First-principles data

DFT (r2SCAN) gives MgZnS2 [Pna2_1] (at 300 K) a cubic force at classical thermal amplitudes (% of harmonic) of 21, a percent 4-phonon contribution to τ⁻¹ of heat-carrying phonons of 8 and a coherences' conductivity κC as a percentage of total lattice thermal conductivity of 1.

PBEsol + spin-orbit coupling predicts that ZrRe2 [P63/mmc] has a phonon energy at 50% accumulation of the 77 K electrical resistivity of 14 meV.